First-principles data

At the DFT (r2SCAN) level, intermetallic YScNi₂Zn (space group Imm2) shows a field gradient Vzz (Ni) of 5.76 ×10²¹ V/m², a field gradient's asymmetry (Ni) of 0.16, a quadrupole coupling size (Ni) of 22.6 MHz, a highest NQR line (Ni) of 11.3 MHz, a field gradient Vzz (Zn) of 8.02 ×10²¹ V/m² and a field gradient's asymmetry (Zn) of 0.59.
At the DFT (r2SCAN) level, Cu4P3Se4 (space group P-1) shows a volume of 20.1 Å³ per atom.
At the DFT (r2SCAN) level, V3W4Cr (space group P4/mmm) shows a volume of 14.2 Å³ per atom.
According to DFT (r2SCAN), intermetallic Ru₃ZnAl₄ (space group P4/mmm) has a volume of 13.5 Å³ per atom.
At the r2SCAN+rVV10 level, the thallium mercury beryllium fluoride Tl₂HgBe₂F₈ (space group R3̄m) shows an electron density of states mass of 2.8 m_e, an effective density of conduction states at 300 K of 1.2e+20 per cm³, a distance to the next conduction band of 2.90 eV, a hole mass of 4.0 m_e, a hole density of states mass of 9.9 m_e and an effective density of valence states at 300 K of 7.9e+20 per cm³.
According to DFT (r2SCAN), intermetallic RhPd₂In₆ (space group P3̄m1) has a states at the Fermi level per eV per atom of its element (Rh 4d) of 0.56, a states at the Fermi level per eV per atom of its element (Pd 4d) of 0.18, a states at the Fermi level per eV per atom of its element (In 5s) of 0.069 and a states at the Fermi level per eV per atom of its element (In 5p) of 0.38.
According to r2SCAN+rVV10, C₉H₁₄N₂O₆ (space group P2₁) has a distance to the next valence band of 0.04 eV.
According to hybrid DFT (HSE06), Eu₄Sb₂O (space group I4/mmm) has a calculated band gap of 0.00 eV.
At the DFT (r2SCAN) level, intermetallic V₅W₂Cr₂ (space group P1̄) shows a net moment of 0.00 μB per atom.
According to DFT (r2SCAN), intermetallic Sc₂NiGa₅ (space group I4/mmm) has a mean Bader charge (Sc) of 1.43 e, a mean Bader charge (Ni) of -0.60 e and a mean Bader charge (Ga) of -0.45 e.
According to r2SCAN+U, CaCr₃(P₂O₇)₂ (space group P2₁/c) has a mean Bader charge (Ca) of 1.71 e, a mean Bader charge (Cr) of 1.56 e, a mean Bader charge (P) of 3.88 e and a mean Bader charge (O) of -1.56 e.
At the DFT (r2SCAN) level, TiNb2Mn (space group I4/mmm) (remark: metallic, and in good metals electrons carry most of the heat) shows a bulk over shear modulus of 3.45, a longitudinal sound speed of 5.67 km/s, a transverse sound speed of 2.59 km/s, a mean sound speed of 2.92 km/s, a Debye temperature of 347 K and a minimum lattice thermal conductivity of 0.96 W/(m K).
According to r2SCAN+rVV10, the yttrium indium telluride Y₃InTe₂ (space group Immm) (remark: metallic, and in good metals electrons carry most of the heat) has a bulk over shear modulus of 1.79, a longitudinal sound speed of 4.20 km/s, a transverse sound speed of 2.37 km/s, a mean sound speed of 2.64 km/s, a Debye temperature of 255 K and a minimum lattice thermal conductivity of 0.52 W/(m K).
At the DFT (r2SCAN) level, intermetallic CaAu₂Ga₂ (space group I4/mmm) shows a plasma frequency of 6.35 eV, a rms Fermi velocity of 8.74 ×10⁵ m/s, a resistivity times mean free path of 11.1 ×10⁻¹⁶ Ω m², a lowest plasma frequency of 6.32 eV, a highest plasma frequency of 6.42 eV and a resistivity times mean free path along best axis of 10.8 ×10⁻¹⁶ Ω m².
According to DFT (r2SCAN), the cobalt antimonide Co₂Sb₃ (space group R3̄c) has a states at the Fermi level of 0.54 per eV per atom.
According to r2SCAN+rVV10, the cesium potassium copper phosphide CsK₃Cu₂P₂ (space group Pm) has a quadrupole coupling size (Cu) of 55.9 MHz and a highest NQR line (Cu) of 28.0 MHz.